orthorhombic TaNbN2 (#51) / r2SCAN / volume: 10.6 A^3/atom
cubic Mg3HgTe4 (#215) / LDA / calculated band-gap energy: 1.03 eV